Ag$_{2}$CuAsSe$_{4}$ (C2)
functional: sX-LDA
calculated electronic band gap: 0.26 eV